{"formula": "monoclinic zirconia", "sg": "P2₁/c, no. 14", "case": "lanthanum dopant on a zirconium site paired with an yttrium dopant on a zirconium site (La_{Zr}–Y_{Zr}), charge -1, spin 1/2, about C1 symmetry, nucleus: Zr with 7 O at 2.05 to 2.25 Å, 3.07 Å from the atom with the most spin", "xc": "HSE06", "remark": "this charge is never the stable one; the isotropic part is numerically unsure by about 3 MHz; the isotropic part lacks core polarization", "⁹¹Zr isotropic hyperfine coupling constant [MHz]": 4.07}
{"formula": "ordered Hf₀.₅Zr₀.₅O₂", "sg": "Pc, no. 7", "case": "aluminum dopant on a zirconium site paired with a tungsten dopant on a hafnium site (Al_{Zr}–W_{Hf}), polar orthorhombic phase, Hf and Zr in alternate (001) planes, charge -2, spin 3/2, about C1 symmetry, nucleus: Zr with 7 O at 2.02 to 2.41 Å, 3.06 Å from the atom with the most spin", "xc": "r²SCAN on HSE06 geometries", "remark": "hardly checked against measurements for such a metal; the isotropic part is numerically unsure by about 3 MHz; the isotropic part lacks core polarization; in a test radical the isotropic part was over 25% off the all-electron value", "⁹¹Zr isotropic hyperfine coupling constant [MHz]": 5.16}